| Formula | Space group | System | Functional | Mean transverse strain ε_trans [%] |
|---|---|---|---|---|
| Ir₂Ni | P-3m1, #164 | ε_[11-20] = -1%, uniaxial | r2SCAN | 0.256 |
| B2NAs | P-4m2 | -0.8% uniaxial strain along [001] | HSE06 | 0.173 |